First-principles data

Within HSEsol, Li2AgCu2 (I4/mmm) (remark: doubtful: the cell and its end members may not have kept one structure) is found to have an energy of mixing from Ag3Cu2 and Li3Cu2 in the I4/mmm structure of -70.89 meV/atom.